Hf2Rh intermetallic (I4/mmm, no. 139) | r²SCAN | C11 225 GPa | C12 132 GPa | C13 123 GPa | C33 207 GPa | C44 76.7 GPa | C66 72.0 GPa
Mg5AuGa2 intermetallic (Pbam, no. 55) | r²SCAN | C44 28.8 GPa | C55 27.6 GPa | C66 12.7 GPa
TaVAl intermetallic (Imma, no. 74) | r²SCAN | C44 145 GPa | C55 118 GPa | C66 112 GPa
nickel silicide Ni5Si3 (Cmmm, no. 65) | r²SCAN | C11 291 GPa | C12 198 GPa | C13 176 GPa | C22 306 GPa | C23 141 GPa | C33 369 GPa